First-principles data

GGA-PBEsol run on ZrAuZn2 (F-43m, No. 216) finished: c44 = 46.48 GPa, Poisson's ratio νH in the Hill approximation = 0.407, polycrystalline longitudinal sound velocity = 3.996 km/s, polycrystalline transverse sound velocity = 1.581 km/s, θD from the mean sound velocity = 209.2 K